First-principles data

Crystal  Space group  System  Theory  V(host + one F atom) − V(host) [Å^3]  Total magnetic moment of the cell with one extra F atom relative to the pristine cell [μB]
Mg₂Cd₃In₆  #2  Fᵢ  DFT-r2SCAN  12.9  0.00
Ni₇Si₃  #12  Fᵢ  DFT-r2SCAN  15.3  0.00